DFT results

Calculations on Al(NMe2)3 adsorbed on α-cristobalite SiO2(101) with 2.4 OSiMe3 and 2.4 OH per nm² (not dissociated, surface concentration 0.61E14 cm-2) with rev-vdW-DF2//r2SCAN+rVV10 (remark: not checked against measurements; distant slab atoms move, so it may depend on the cell's size; one of several forms of this termination; counts from the monomer, though the vapour can be largely dimers) yield a binding energy to the surface (negative if bound) of -0.79 eV.
With rev-vdW-DF2, we obtain for Al(CH3CH(CH2)CH3)2(CH3CH(CH3)O) adsorbed on Al-terminated Al3Ti(110) (remark: this method missed its lab check; some starts fell apart, so it may be short-lived) a ΔE_ads (negative for stable adsorption) of -1.99 eV and a formation energy (reference phases: Al(s), CH4(g), H2O(g), H2(g)) of 4.47 eV.
Calculations on Hf(OtBu)4 adsorbed on bare Ru(0001) (coverage 0.63 per nm², intact) with rev-vdW-DF2 (remark: the same calculation in r2SCAN+rVV10 missed its lab check) yield a binding energy to the surface (negative if bound) of -2.10 eV.
Calculations on adsorbed CH2CHNCH2 on Si-terminated NiSi2(111) with rev-vdW-DF2 (remark: this method missed its lab check) yield a ΔE_ads (negative for stable adsorption) of -1.94 eV and an energy of formation from CH4(g), NH3(g) and H2(g) of 3.08 eV.
With RPBE-D3//r2SCAN+rVV10, we obtain for HBr adsorbed on the fluorinated α-Al2O3(0001) surface with a bridging F density of 15.3 nm⁻² (not dissociated, surface concentration 0.73E14 cm-2) (remark: not checked against measurements) a binding energy to the surface (negative if bound) of -0.17 eV.
With rev-vdW-DF2, we obtain for SiClI3 adsorbed on Si-terminated ZrSi2(021) (axes c < a < b) (remark: this method missed its lab check; some starts fell apart, so it may be short-lived) a ΔE_ads (negative for stable adsorption) of -0.91 eV and an energy of formation from HCl(g), SiH4(g), HI(g) and H2(g) of -3.67 eV.
Calculations on Ti(OMe)4 adsorbed on bare anatase TiO2(101) (coverage 0.86 per nm², intact) with ωB97M-V//r2SCAN+rVV10 (remark: not checked against measurements; counts from the monomer, though the vapour can be largely dimers) yield a binding energy to the surface (negative if bound) of -2.68 eV.
With rev-vdW-DF2, we obtain for MoO2F adsorbed on the Mo(321) surface (remark: this method missed its lab check) a ΔE_ads (negative for stable adsorption) of -6.21 eV and a formation energy (reference phases: Mo(s), HF(g), H2O(g), H2(g)) of -4.36 eV.
Calculations on SiH2(NMe2)2 adsorbed on bare Rh(111) (not dissociated, surface concentration 1.01E14 cm-2) with rev-vdW-DF2 (remark: the same calculation in r2SCAN+rVV10 missed its lab check; at best metastable, as a reacted form is lower in r2SCAN+rVV10) yield a binding energy to the surface (negative if bound) of -1.05 eV.
Calculations on SiH2Cl2 adsorbed on Ni-terminated δ-Ni2Si(100) (axes b < a < c) precovered with 2.9 CH2CHCH2 per nm² (1.05 nm² cell) with rev-vdW-DF2 (remark: this method missed its lab check on clean surfaces; the layer rearranges into a higher form than its reference, and a lower one may exist) yield a ΔE_ads (negative for stable adsorption) of -1.29 eV.
With rev-vdW-DF2, we obtain for atomically adsorbed chlorine on the silicon-terminated (210) face of TiSi (indexed with b < c < a) (remark: this method missed its lab check) a ΔE_ads (negative for stable adsorption) of -3.74 eV and a reaction energy of formation from gaseous HCl and gaseous H2 of -1.46 eV.
Calculations on SiH3(NiPr2)/monolayer WSe2, freestanding (not dissociated, surface concentration 0.66E14 cm-2) with rev-vdW-DF2//r2SCAN+rVV10 (remark: not checked against measurements) yield a binding energy to the surface (negative if bound) of -0.49 eV.